{"formula": "ZnO", "case": "shear strain of +2.25% between the [112̄0] and [11̄00] directions", "xc": "GGA-PBEsol", "calculated smallest direct gap [eV]": 0.695, "lab value": "unstrained ZnO (wurtzite, P63mc): band gap = 3.2 eV"}
{"formula": "AgCa₂LiCl₆", "sg": "#146", "case": "at 1.5 gigapascals", "xc": "HSEsol", "calculated smallest direct gap [eV]": 5.197, "median energy of the optical transitions [eV]": 10.69}
{"formula": "PtS₂Cl₆", "sg": "#2", "case": "at 1 gigapascals", "xc": "HSE06+D3(BJ)", "calculated smallest direct gap [eV]": 3.093}
{"formula": "Au₂TlKI₄", "sg": "#23", "xc": "HSE", "calculated smallest direct gap [eV]": 3.533}
{"formula": "HfSn3S6Se2", "sg": "P3m1", "case": "+3% biaxial strain in the (10-10) plane", "xc": "HSE06+D3", "calculated smallest direct gap [eV]": 1.753, "energy relative to the unstrained cell [meV/atom]": 9.185, "mean in-plane stress, positive in tension [GPa]": 1.893}
{"formula": "Sn₂Be₂P₃Sb", "sg": "#5", "xc": "QSGW", "calculated smallest direct gap [eV]": 1.166}
{"formula": "anti-K2NiF4-type K₄OBr₂", "xc": "r²SCAN", "calculated smallest direct gap [eV]": 1.386}
{"formula": "AlGa₇Se₅S₃", "sg": "#156", "xc": "DFT-LDA", "calculated smallest direct gap [eV]": 1.125}
{"formula": "MgZn7Te8", "sg": "I-42m", "xc": "r²SCAN0", "calculated smallest direct gap [eV]": 3.188}
{"formula": "LuSeH", "sg": "#187", "xc": "WC", "calculated smallest direct gap [eV]": 1.669}
{"formula": "C₁₀HgMn₂O₁₀", "sg": "#2", "case": "at 4.5 gigapascals", "xc": "HSE", "calculated smallest direct gap [eV]": 3.947}
{"formula": "ZnBiPTe", "sg": "#166", "case": "-1% biaxial strain parallel to (0001)", "xc": "r²SCAN+D3(BJ)", "calculated smallest direct gap [eV]": 0.813}